First-principles data

trigonal CaAl2Sn2 [P-3m1, no. 164] by r²SCAN → average interband dielectric loss factor ε″ over the 800–2500 nm band 3.0
monoclinic CsZrSe2F [P21/m, no. 11] by r2SCAN+rVV10 → VB1–VB2 splitting 0.07 eV